Calculated properties

compound, space group, expt., theory, theoretical Eg [eV]
SrHfO₃, #63, "SrHfO3 (cubic perovskite, Pm-3m): band gap = 6.1 eV", GW (G₀W₀@r²SCAN), 6.33